the BaAg5Zn2(010) surface (Immm) (7.6 Å film) was studied in DFT-PBEsol (remark: doubtful), where its DOS within ~0.2 eV of E_F equals 0.512 states/eV per atom.

Ag2ZnIn (I4/mmm) was studied in DFT-PBEsol, where its DOS within ~0.2 eV of E_F equals 0.276 states/eV per atom, its average v_F equals 11.02 10⁵ m/s, its Voigt–Reuss–Hill shear modulus equals 18.64 GPa, its Hill Young's modulus E_H equals 52.44 GPa, its elastic tensor component C11 equals 108.2 GPa and its elastic tensor component C12 equals 89.97 GPa.

Within r²SCAN+rVV10, the IrCo2NiGa4(10-10) surface (R-3m) (3.6 Å film) is found to have a DOS within ~0.2 eV of E_F of 0.517 states/eV per atom, a spin polarization ratio near the Fermi energy of -3.65 % and a largest on-site spin moment of 1.906 Bohr magnetons.

Within DFT-HSE06, the Ti2NiAl(100) surface (I4/mmm) (4.1 Å film) is found to have a DOS within ~0.2 eV of E_F of 0.678 states/eV per atom.

Within DFT-HSE06, NbRh2Zn (I4/mmm) is found to have a DOS within ~0.2 eV of E_F of 0.290 states/eV per atom and an average v_F of 7.062 10⁵ m/s.

the Sc3S2(11-20) surface (R-3m) (7.1 Å film) was studied in HISS, where its DOS within ~0.2 eV of E_F equals 0.547 states/eV per atom.

Within DFT-PBEsol, the Ti2Pt3Cu3(10-10) surface (R32) (4.0 Å film) is found to have a DOS within ~0.2 eV of E_F of 0.677 states/eV per atom.

Within DFT-PBEsol, the AuCu5Sn6(11-20) surface (R-3) (7.2 Å film) (remark: doubtful) is found to have a DOS within ~0.2 eV of E_F of 0.591 states/eV per atom.

The (100) surface of Ta2Ru5As (Pbam) (8.1 Å film) was studied in r²SCAN+D3(BJ)-ATM, where its DOS within ~0.2 eV of E_F equals 0.759 states/eV per atom.

Within DFT-PBEsol, the La2ScZn(110) surface (P4mm) (5.0 Å film) is found to have a DOS within ~0.2 eV of E_F of 1.560 states/eV per atom.

YPt3As (I4mm) was studied in DFT (LDA), where its DOS within ~0.2 eV of E_F equals 0.418 states/eV per atom.

A slab cut parallel to the (001) plane of Pt5Ni4 (about 8 Å thick ({210} on the underlying cubic axes), with Cu for the outermost Ni) was studied in DFT-HSE06, where its DOS within ~0.2 eV of E_F equals 0.517 states/eV per atom, its spin polarization ratio near the Fermi energy equals -26.58 % and its largest on-site spin moment equals 1.255 Bohr magnetons.

the WIr2Al(110) surface (P4/mmm) (8.0 Å film) was studied in r²SCAN+SOC, where its DOS within ~0.2 eV of E_F equals 0.587 states/eV per atom.

the Sc4PdNi3(10-10) surface (R-3m) (3.9 Å film) was studied in r²SCAN+rVV10, where its DOS within ~0.2 eV of E_F equals 0.752 states/eV per atom.

Within r²SCAN+D3(BJ), Sc4CS3 (I4/mmm) is found to have a DOS within ~0.2 eV of E_F of 0.350 states/eV per atom.

Within DFT-PBEsol, a (100) film of CaCu9Cd2 (about 8 Å thick, with Zn for the outermost Cd) (remark: doubtful) is found to have a DOS within ~0.2 eV of E_F of 0.329 states/eV per atom.